According to DD-RSH-CAM, Li on the Dy site (Li_Dy) in cubic Dy2O3 (site 8a, first coordination shell 6 × O, average site–O distance 2.28 Å) (remark: this charge state isn't settled) has a distance from the Li atom to its nearest neighbour, O (charge -1) of 2.02 Å, a displacement of the Li atom from the lattice site (charge -1) of 0.36 Å, a distance from the Li atom to its nearest neighbour, O (charge -2) of 2.33 Å and a displacement of the Li atom from the lattice site (charge -2) of 0.06 Å.

At the HSE06 level, Li on the Nb site (Li_Nb) in zeta-Nb2O5 (remark: this charge state isn't settled) shows a distance from the Li atom to its nearest neighbour, O (charge +1) of 1.85 Å, a displacement of the Li atom from the lattice site (charge +1) of 0.71 Å, a distance from the Li atom to its nearest neighbour, O (charge -1) of 1.91 Å, a displacement of the Li atom from the lattice site (charge -1) of 0.45 Å, a distance from the Li atom to its nearest neighbour, O (charge -4) of 1.92 Å and a displacement of the Li atom from the lattice site (charge -4) of 0.05 Å.

At the HSE06 level, Li on the Pb site (Li_Pb) in ordered PbZr0.5Ti0.5O3 (R3m) (site 3a, first coordination shell 9 × O, average site–O distance 2.77 Å) (remark: this charge state isn't settled) shows a distance from the Li atom to its nearest neighbour, O (charge +3) of 1.98 Å, a displacement of the Li atom from the lattice site (charge +3) of 0.47 Å, a distance from the Li atom to its nearest neighbour, O (charge -1) of 1.94 Å and a displacement of the Li atom from the lattice site (charge -1) of 0.70 Å.

At the HSE06 level, the Li interstitial (Li_i) in ordered Mg0.5Zn0.5O (Pmc21) (ordered alloy) shows a distance from the Li atom to its nearest neighbour, O (charge +1) of 1.94 Å.